Relaxed structures from a DFT study of interstitial H near the interface of SiO2 on 4H-SiC(1-100)

They can include metastable forms and reference structures, such as a clean host or a free molecule. Learned potentials proposed many of the starting structures, and made any amorphous part.

A periodic cell (C160H9O138Si224, net moment 1 μB), relaxed in HSE06:
531
Lattice="12.3112 10.0772 0 -12.3112 10.0772 0 -0.1149 0.7693 25.09" pbc="T T T"
C -3.073 14.327 0.015
Si -1.542 15.4 0.14
Si -4.679 5.137 0.205
Si 4.542 5.267 0.17
C -4.539 7.035 0.225
C 7.843 6.98 0.199
C -7.69 7.183 0.162
C 4.629 7.178 0.169
H -9.262 10.031 0.193
H 3.054 10.02 0.178
Si 4.535 15.345 0.174
Si 1.492 5.283 0.336
C 1.512 7.172 0.252
Si 1.486 15.386 0.298
C 1.5 17.273 0.259
Si -1.548 5.116 0.372
C -1.555 7.004 0.374
C -1.564 17.125 0.733
Si 6.208 7.753 1.032
Si -3.104 12.736 1.017
C -6.186 14.637 1.012
Si 3.046 2.781 1.13
C -3.149 4.515 1.144
Si -9.236 7.764 1.143
Si -6.13 7.759 1.067
Si 3.076 7.756 1.14
Si -0.032 12.739 1.103
Si -6.185 12.756 1.116
Si 6.102 12.752 1.145
Si 3.026 12.863 1.119
C -0.067 14.642 1.061
C 6.077 14.637 1.06
Si -0.005 2.641 1.183
Si -3.119 2.668 1.24
C 0.005 4.525 1.2
C 3.056 4.672 1.194
Si -3.083 7.703 1.228
Si -0.018 7.748 1.185
C -9.25 9.631 1.215
C -6.126 9.649 1.173
C -3.107 9.579 1.2
C -0.065 9.63 1.197
C 3.054 9.626 1.203
C 6.181 9.638 1.175
C 9.185 9.634 1.242
C 3.034 14.757 1.181
Si 0.006 17.871 1.238
C -0.052 19.734 1.24
Si 9.192 7.742 1.296
H -3.14 14.973 1.79
C 1.55 2.09 2.045
Si -7.697 10.279 2.03
Si 1.504 10.275 2.035
Si 4.601 10.271 2.028
C -7.732 12.176 1.995
C -4.623 12.205 2.024
C -1.586 12.195 2.019
C 1.513 12.177 2.004
C 4.551 12.171 2.002
C -1.559 2.073 2.092
Si -10.786 10.279 2.07
Si -4.618 10.273 2.079
Si -1.585 10.268 2.078
Si 7.662 10.266 2.122
Si 10.733 10.258 2.131
C 7.634 12.157 2.084
C 6.181 7.121 2.848
Si -6.194 5.211 2.879
Si -3.12 5.192 2.931
Si 6.154 5.222 2.857
C -6.15 7.111 2.862
C -0.014 7.099 2.947
C 3.07 7.138 2.926
Si -0.046 15.303 2.908
Si 3.049 15.331 2.944
C 3.069 17.218 2.929
Si -0.015 5.198 2.962
Si 3.066 5.251 2.954
C -3.089 7.082 2.971
C 0.004 17.199 2.994
C -3.108 17.259 3.083
Si -3.109 15.402 3.161
Si -1.558 2.701 3.848
Si 1.533 2.713 3.824
C -4.663 4.589 3.809
C -1.57 4.586 3.828
C 1.53 4.601 3.849
C 4.616 4.606 3.794
Si -4.634 7.736 3.812
Si -1.551 7.733 3.837
Si -7.692 7.754 3.789
Si 1.525 7.75 3.824
Si 4.622 7.752 3.78
C -10.789 9.642 3.844
C -7.698 9.643 3.81
C -4.626 9.632 3.839
C -1.566 9.63 3.841
C 1.507 9.64 3.816
C 4.603 9.642 3.81
Si -7.715 12.792 3.788
Si -4.627 12.8 3.808
Si -1.573 12.799 3.805
Si 1.507 12.791 3.794
Si 4.572 12.789 3.794
Si 7.654 12.782 3.839
C 1.5 14.681 3.811
C 4.587 14.679 3.803
Si 7.649 7.769 3.873
C 7.662 9.646 3.882
C 10.757 9.644 3.89
C -4.671 14.685 3.862
C -1.544 14.688 3.87
Si -1.536 17.844 3.891
Si 1.541 17.831 3.853
Si -0.008 0.198 4.742
C -0.01 2.091 4.718
Si -9.241 10.268 4.707
Si -6.169 10.271 4.703
Si -3.095 10.268 4.726
Si -0.025 10.269 4.711
Si 3.051 10.265 4.694
Si 6.119 10.277 4.724
C -9.242 12.165 4.698
C -6.172 12.165 4.673
C -3.096 12.166 4.705
C -0.033 12.167 4.687
C 3.04 12.162 4.685
C 6.109 12.166 4.695
C 9.207 12.163 4.726
Si 9.21 10.269 4.755
Si -4.646 5.23 5.587
Si -1.566 5.229 5.6
Si 1.517 5.232 5.619
Si 4.602 5.231 5.579
C -7.704 7.127 5.575
C -4.636 7.123 5.589
C -1.555 7.121 5.609
C 1.52 7.126 5.607
C 4.61 7.127 5.572
C 7.661 7.126 5.633
Si -4.665 15.311 5.631
Si -1.542 15.312 5.638
Si 1.507 15.308 5.604
Si 4.594 15.307 5.579
C -1.548 17.202 5.649
C 1.527 17.201 5.627
Si -3.097 2.712 6.495
Si -0.024 2.714 6.488
C -3.101 4.601 6.482
C -0.034 4.603 6.499
C 3.064 4.602 6.492
Si -9.239 7.746 6.49
Si -3.096 7.749 6.485
Si -0.023 7.748 6.499
Si 3.067 7.746 6.48
Si -6.169 7.75 6.471
Si 6.129 7.753 6.496
C -9.251 9.635 6.484
C -6.169 9.639 6.475
C -3.09 9.638 6.494
C -0.026 9.637 6.487
C 3.051 9.635 6.474
C 6.131 9.64 6.492
C 9.219 9.638 6.519
Si -9.255 12.788 6.468
Si -6.175 12.784 6.451
Si -3.093 12.791 6.484
Si -0.031 12.787 6.471
Si 3.043 12.786 6.458
Si 6.125 12.788 6.459
C -6.196 14.67 6.487
C -3.097 14.682 6.493
C -0.022 14.675 6.515
C 3.055 14.676 6.482
C 6.125 14.675 6.462
Si -3.098 17.827 6.513
Si -0.014 17.827 6.525
C -0.016 19.715 6.512
C -7.71 12.158 7.321
C -4.637 12.163 7.345
C 1.499 12.159 7.345
C 4.587 12.16 7.319
C -1.553 2.094 7.396
C 1.51 2.086 7.356
Si -10.79 10.269 7.381
Si -7.71 10.264 7.353
Si -4.63 10.27 7.364
Si -1.555 10.272 7.386
Si 1.51 10.265 7.366
Si 4.589 10.266 7.355
Si 7.674 10.27 7.377
Si 10.761 10.272 7.403
C -1.555 12.171 7.387
C 7.666 12.163 7.351
C -6.161 7.122 8.239
Si -6.191 15.306 8.247
Si 6.126 15.307 8.229
Si -3.098 5.234 8.259
Si -0.045 5.231 8.281
Si 3.06 5.227 8.281
C -3.095 7.127 8.26
C -0.033 7.124 8.284
C 3.067 7.122 8.269
C 6.143 7.12 8.26
Si -3.097 15.311 8.273
Si -0.038 15.306 8.292
Si 3.057 15.303 8.274
C -3.096 17.203 8.284
C -0.028 17.199 8.303
C 3.07 17.197 8.273
Si 1.495 2.702 9.124
C -4.651 4.6 9.09
C 1.494 4.592 9.146
Si -7.682 7.736 9.139
Si 1.516 7.747 9.15
Si -4.63 7.753 9.142
C -7.706 9.62 9.117
C -4.623 9.639 9.135
C 1.503 9.633 9.145
C 4.598 9.62 9.118
C 7.684 9.638 9.147
Si -7.711 12.786 9.075
Si -4.642 12.79 9.115
Si 1.49 12.777 9.116
Si 4.594 12.786 9.07
Si 7.667 12.79 9.117
C -4.652 14.677 9.1
C 1.499 14.667 9.149
Si -1.554 2.717 9.183
C -1.58 4.609 9.208
C 4.609 4.597 9.173
Si 4.622 7.736 9.15
Si -1.577 7.753 9.176
Si 7.677 7.752 9.161
C -10.8 9.633 9.158
C -1.553 9.642 9.163
C 10.764 9.642 9.18
Si -1.554 12.794 9.178
C -1.577 14.686 9.214
C 4.612 14.675 9.158
Si -1.574 17.829 9.193
Si 1.523 17.824 9.159
C -9.251 12.127 9.906
C 3.055 12.127 9.899
C 6.111 12.151 9.947
Si -9.241 10.23 10.006
Si 3.063 10.231 9.996
Si -6.174 10.269 9.985
Si -3.09 10.28 10.037
Si 6.13 10.268 9.989
Si 9.222 10.278 10.044
C -6.195 12.151 9.951
C -3.11 12.162 10.012
C 9.2 12.161 10.014
C -0.008 2.1 10.102
Si -0.024 10.272 10.071
C -0.01 12.176 10.096
Si -0.014 20.35 10.085
Si -4.661 5.238 10.835
Si -4.661 15.315 10.845
Si 1.483 5.237 10.914
C -7.641 7.116 10.921
C -4.627 7.138 10.922
C 1.518 7.128 10.929
C 4.668 7.117 10.936
C 7.682 7.137 10.944
Si 1.488 15.314 10.913
C 1.524 17.204 10.933
Si 4.649 5.223 10.982
Si -1.594 5.259 11.013
C -1.6 7.153 10.981
Si -1.592 15.336 11.02
Si 4.651 15.3 10.969
C -1.598 17.23 10.998
Si -9.271 12.78 11.602
Si 3.038 12.779 11.596
C 3.034 4.591 11.739
C -6.167 9.682 11.749
Si -6.239 12.756 11.704
Si 6.069 12.757 11.697
C 3.038 14.666 11.732
C -3.192 4.568 11.777
Si 3.11 7.699 11.77
Si -6.132 7.807 11.815
Si -0.034 7.76 11.803
Si 6.179 7.81 11.839
C -9.228 9.571 11.787
C 3.078 9.572 11.772
C -3.087 9.7 11.826
C 6.14 9.683 11.755
C 9.225 9.7 11.832
Si -3.099 12.766 11.785
Si 9.212 12.766 11.784
C -3.19 14.645 11.783
C 6.209 14.629 11.841
Si -0.025 17.838 11.811
Si 3.117 17.775 11.768
Si -0.01 2.753 11.916
C -0.046 4.648 11.921
Si -3.135 7.824 11.858
C -0.025 9.625 11.864
Si -0.01 12.83 11.911
C -6.103 14.628 11.851
C -0.041 14.725 11.919
Si -3.135 17.901 11.877
C -0.01 19.703 11.883
C 1.618 2.054 12.643
Si -7.712 10.283 12.64
Si 4.59 10.285 12.636
C 1.617 12.127 12.636
C -7.793 12.173 12.583
C -4.704 12.201 12.629
C 4.516 12.173 12.575
C 7.605 12.203 12.619
C -1.573 2.088 12.705
Si -10.731 10.226 12.684
Si 1.566 10.221 12.652
Si -4.659 10.333 12.661
Si 7.651 10.339 12.659
C -1.572 12.167 12.701
Si -1.548 10.296 12.782
Si 10.768 10.292 12.784
O -3.62 4.942 13.13
O -3.619 15.026 13.135
O 3.276 6.929 13.224
O 3.288 17 13.217
O -0.095 7.092 13.302
O -0.075 17.172 13.308
Si 2.982 5.339 13.441
O -5.925 7.497 13.439
Si 2.989 15.412 13.435
O 6.395 7.523 13.47
O -3.338 7.565 13.486
Si -5.158 14.527 13.514
Si 7.15 14.522 13.504
O -3.336 17.657 13.509
Si 0.072 5.499 13.612
Si 0.083 15.576 13.608
H -1.639 2.479 13.729
H -1.636 12.557 13.725
O 2.122 2.533 13.923
O 2.124 12.59 13.92
O -4.993 12.916 13.866
O 7.312 12.912 13.858
H -7.666 9.832 14.045
H 4.618 9.833 14.041
Si -8.55 12.861 14.115
Si 3.761 12.856 14.109
O 1.557 5.255 14.182
O -10.555 9.734 14.218
O -4.7 9.717 14.172
O 1.707 9.668 14.16
O 7.615 9.747 14.178
O 1.566 15.324 14.179
O 3.993 4.408 14.317
Si -4.655 8.09 14.311
Si 7.669 8.123 14.341
O 3.995 14.48 14.31
O -1.494 9.845 14.36
O 10.83 9.818 14.353
O -5.695 5.106 14.841
O -0.919 5.056 14.81
O -0.919 15.142 14.794
O -5.687 15.2 14.848
O -8.125 12.167 15.484
O 4.195 12.177 15.481
Si 1.743 9.008 15.623
O 2.829 17.829 15.727
Si 1.793 19.083 15.657
O 2.769 7.753 15.759
O -4.667 7.791 15.898
O 7.688 7.872 15.94
Si -1.148 9.411 15.888
O 0.271 18.594 15.936
Si -1.085 19.486 15.874
O 0.224 8.543 15.951
Si -0.965 4.671 16.382
O 5.051 6.435 16.445
O -1.31 13.146 16.439
Si -0.995 14.731 16.356
Si 6.111 15.229 16.371
Si -6.231 15.259 16.366
O -1.297 3.094 16.518
O -7.208 6.417 16.468
O -2.371 8.639 16.575
O 2.277 10.17 16.623
O -2.297 18.755 16.62
O 11.579 10.705 16.746
Si -8.303 7.53 16.829
Si 3.964 7.544 16.846
O -10.005 10.09 16.76
O -0.862 10.672 16.837
Si -8.114 12.913 16.919
Si 4.171 12.93 16.915
O -6.838 13.878 16.947
O 5.454 13.88 16.97
O 2.949 3.839 17.121
O 0.464 4.928 17.133
O -2.166 5.45 17.107
O -7.663 9.023 17.098
O 4.578 9.05 17.12
O 2.914 13.925 17.103
O 0.414 14.978 17.15
O -2.222 15.49 17.055
O -4.86 5.21 17.221
Si -3.819 8.315 17.212
O -4.925 15.401 17.25
Si 8.566 8.356 17.256
Si -0.607 2.009 17.499
Si -0.657 12.098 17.483
Si -8.697 10.141 17.728
Si 3.515 10.187 17.669
O 0.897 12.472 17.718
O 0.921 2.439 17.786
Si 1.493 13.972 17.849
Si 1.532 3.937 17.864
O -4.555 9.596 17.929
O -8.111 11.641 17.927
O 4.143 11.66 17.923
Si -3.51 5.502 18.005
O 7.909 9.644 18.035
Si -3.536 15.601 17.99
O 3.254 7.112 18.238
O 3.255 17.186 18.204
O -3.664 7.11 18.319
O -3.595 17.207 18.334
O -1.324 12.243 18.94
O -1.291 1.984 18.955
O 2.948 9.643 19.083
O -3.485 14.418 19.111
O -3.428 4.34 19.153
O -9.086 9.582 19.201
O 1.8 4.384 19.389
O 1.756 14.357 19.392
Si 3.174 8.099 19.523
Si -4.344 10.173 19.461
Si -8.947 7.999 19.555
O -2.777 9.778 19.632
Si 8.027 10.174 19.594
O -4.5 11.827 19.699
O 7.909 11.838 19.824
O 9.519 9.675 19.964
O -7.471 7.72 20.129
O 4.594 8.044 20.245
Si -3.881 13.296 20.246
Si 8.57 13.308 20.329
O -0.505 18.262 20.302
O 1.932 7.629 20.394
O -0.715 8.157 20.419
O -5.331 9.291 20.445
O 6.928 9.322 20.477
Si -1.135 12.271 20.548
O 2.154 17.661 20.508
Si -1.026 2.109 20.551
Si -1.721 9.389 20.782
Si 1.179 4.343 20.88
Si 1.162 14.399 20.894
Si -1.545 19.373 20.908
O 0.204 3.059 20.971
O 6.603 6.61 20.96
Si 5.977 8.107 21.037
O -2.385 2.79 21.098
O 0.334 5.721 21.093
Si 0.524 7.333 21.095
Si -6.204 8.041 21.067
O 11.544 10.703 21.149
O -0.883 10.752 21.072
O -2.543 12.88 21.073
O 0.085 13.2 21.052
O 0.418 15.831 21.08
Si 0.669 17.429 21.084
O -5.375 6.659 21.269
O -4.81 14.179 21.281
O 7.787 14.235 21.443
Si -4.849 15.693 21.914
O 2.401 4.145 21.958
O -2.713 8.965 21.978
O 2.403 14.18 21.953
O -3.387 16.398 21.956
Si -4.509 5.618 22.176
O -2.186 18.762 22.25
O -3.066 6.388 22.351
O -6.832 8.344 22.518
O 0.628 7.88 22.597
O 5.57 8.308 22.588
O 0.639 18.026 22.577
Si -2.769 17.476 22.997
Si -2.946 7.843 23.082
O 2.968 8.919 23.115
O -9.365 8.973 23.139
Si 2.719 4.502 23.503
Si 2.749 14.58 23.485
O -5.37 15.702 23.464
Si -7.829 8.923 23.623
Si 4.502 8.902 23.628
O -4.983 5.439 23.729
Si 1.437 8.768 23.653
O -11.529 10.316 23.732
O 0.815 10.286 23.699
O -1.532 16.632 23.652
Si 1.423 18.887 23.67
O 4.059 5.421 23.759
O -7.355 10.487 23.76
O 4.979 10.471 23.754
O 4.109 15.476 23.754
O 1.435 5.403 23.933
O -4.304 8.175 23.941
O -4.684 10.797 23.851
O -1.786 10.771 23.895
O 7.66 10.895 23.897
O 1.492 15.53 23.888
O 8.356 8.063 23.976
O 10.505 10.865 23.966
H -1.61 5.453 24.057
O -1.666 8.052 24.052
H -3.077 14.672 24.101
Si -0.319 1.032 24.613
O 2.858 3.257 24.576
Si -3.238 11.051 24.575
Si -0.317 11.068 24.559
Si -6.122 11.153 24.558
Si 6.186 11.168 24.574
O 2.85 13.342 24.566
Si 9.074 11.217 24.651
O -3.239 12.636 24.741
O -0.129 12.696 24.733
O -6.291 12.769 24.733
O -0.104 2.652 24.791
O 5.985 12.777 24.758
O 9.084 12.843 24.843
Si -4.856 15.969 25.017
